DFT results

Crystal & Case & Theory & Remark & Adsorption energy (negative if bound) [eV] \\
\hline
3-hexyne adsorbed on amorphous SiO2 with 4.1 F per nm² & coverage 0.69 per nm², intact & rev-vdW-DF2//r²SCAN+rVV10 & not checked against measurements; one small patch, and a learned potential made the glass; the surface is metastable, as it has a lower form & -0.53 \\